r2SCAN+rVV10 run on α-cristobalite SiO2(101) slab with 4.9 single Si–OH groups per square nanometer of surface, reaction O-AlMe(OiPr)* + H2O → O-AlMe(OH)* + iPrOH (co-reactant's ligand exchange; following O-H* + AlMe2(OiPr) → O-AlMe(OiPr)* + CH4; the grafted Al is bonded to one O and one OH of the surface), 1.63 nm² cell finished: slab HOMO energy vs. vacuum before reaction = -6.75 eV, slab LUMO energy relative to vacuum before the reaction step = -1.47 eV, change in the slab's outward dipole per supercell on going from the initial surface to the saddle point = 0.37 e Å
r2SCAN+rVV10 run on amorphous GeO2, reaction Ge-O + NH3 → Ge-NH2 + H-O of one molecule with one Ge-O bond, at one 1.75 Å bond picked for a low transition state, with the attacked Ge bonded to 4 O, and the leaving O to 2 Ge at an angle of 160° to the bond (remark: a learned potential made the glass; the product is barely a minimum) finished: ZPE correction to the reaction energy (from the gas-phase molecule and pristine glass) = 0.08 eV